Simulation summary

1. delta′-SrSiO3 in P21/c, point defect H_{O} (site 3 of 6), 1 out of 24: vdW-DF-cx net magnetic moment of the simulation cell (spin only) 1 μB, maximum atom-resolved spin moment 0.449 μB
2. Cd5SSe2Te2 in Cm: r2SCAN average volume per atom 30.5 A^3/atom
3. AgAuPdSn in F-43m: PBEsol average volume per atom 17.3 A^3/atom
4. InAl2NP2 in Imm2, (100) surface, 3.8 Å film: PBEsol E_surf 0.75 J/m²
5. Ta3Cr2Mn in Cmmm: r2SCAN electronic DOS in a window of about ±0.4 eV centered on the Fermi energy 0.810 states/eV per atom, mixing energy relative to Cr5Mn and Ta5Mn in the Cmmm structure -125.2 meV/atom
6. V7Cr(100) in I4/mmm, t_film = 8.3 Å: vdW-DF-C09 work function φ 4.47 eV
7. MgY3N, (10-10) film, about 8 Å thick ({211} on the underlying cubic axes), with La for the outermost Y: PBEsol work function φ 2.64 eV
8. Ti2Nb3CN4 in P-6m2, neutral C interstitial, 40-atom cell: r2SCAN electronic DOS in a window of about ±0.4 eV centered on the Fermi energy 0.392 states/eV per atom
9. LuScCu2O2SeS in Imm2: optB88-vdW (remark: doubtful: it includes the strain energy of another functional's geometry) formation enthalpy -2.14 eV atom⁻¹
10. Hf2PtAl2 in P4/mbm, point defect Ga_{Al}, 1 out of 16: OFR2 electronic DOS in a window of about ±0.4 eV centered on the Fermi energy 0.399 states/eV per atom
11. CrIr3 in Pm-3m: r2SCAN+rVV10 average volume per atom 13.7 A^3/atom
12. Bi2SSe2 in Pnma, (100) surface, 11.5 Å film: TASK E_vac − E_CBM 3.67 eV
13. MgHg2ZnSe4 in I-42m: SCAN+rVV10 hole effective mass mh* harmonically averaged over directions 0.162 m₀, mixing energy relative to Hg3ZnSe4 and Mg3ZnSe4 in the I-42m structure 7.387 meV/atom
14. SrAg2Te2(001) in C2/c, t_film = 10.1 Å: optPBE-vdW (remark: doubtful: it includes the strain energy of another functional's geometry) E_surf 0.27 J/m²
15. AgInGeO4(100) in I-4, t_film = 5.4 Å: PBEsol E_vac − E_CBM 5.70 eV
16. Ti5Mo3N4 in Pmm2, neutral point defect Ti_{i}, periodic cell with 24 atoms: r2SCAN electronic DOS in a window of about ±0.4 eV centered on the Fermi energy 0.574 states/eV per atom
17. Ti2CuSn in P4/mmm, point defect Pd_{Cu}, 1 out of 8: HSE12s electronic DOS in a window of about ±0.4 eV centered on the Fermi energy 0.740 states/eV per atom
18. Y4PdAg2Ga(10-10) in R-3m, t_film = 7.2 Å: HSE06 work function φ 3.11 eV
19. NbOBr2 in C2, sheet, 2 layers: r2SCAN+D3(BJ)-ATM cleaving energy 0.20 J/m²
20. ordered Mn8Si0.5Ge0.5 in C2/m: HSE06 electronic DOS in a window of about ±0.4 eV centered on the Fermi energy 0.582 states/eV per atom, mixing energy relative to Mn8Si and Mn8Ge in the I4/mmm structure 2.110 meV/atom
21. Hf4SSe6Te in Cm, neutral Hf vacancy (next to 2 S, 2 Se and 2 Te), 36-atom cell, from the pure elements: BEEF-vdW (remark: doubtful: it includes the strain energy of another functional's geometry) formation enthalpy 5.45 eV
22. SrVO3(010) in P21/m, t_film = 7.9 Å: LDA net spin moment 0.20 μB/atom
23. Sc2CrH6 in Fm-3m, neutral Li interstitial, 36-atom cell, from the pure elements: HSE06 (remark: doubtful: it includes the strain energy of another functional's geometry) formation enthalpy 0.77 eV
24. ScFeAl2 in P4/mmm, (110) surface, 4.1 Å film: PBEsol electronic DOS in a window of about ±0.2 eV centered on the Fermi energy 0.989 states/eV per atom, maximum atom-resolved spin moment 2.081 μB